DFT results

[RPA@PBEsol//r2SCAN+rVV10] EtOH adsorbed on α-cristobalite SiO2(101) with 4.9 single silanols per nm², coverage 0.61 per nm², intact (remark: the same calculation in CCSD(T)-corrected RPA+rSE missed its lab check): adsorption energy (negative if bound) = -0.73 eV